crystal & space group & case & functional & computed band gap [eV] \\
\hline
InAl3PAs3 & Pmm2 & -3% uniaxial strain along [010], other dimensions held & r2SCAN+D3(BJ)-ATM & 1.34 \\
trigonal GeSn2Te3 & P-3m1, no. 164 & - & optB88-vdW & 0.33 \\
hexagonal TiPdGe & P-62m, no. 189 & - & HSE06 hybrid DFT & 0.00 \\
hexagonal Ni3InSn2 & P6/mmm, no. 191 & (0001)-plane biaxial strain: +1.5% & HSE06 hybrid DFT & 0.00 \\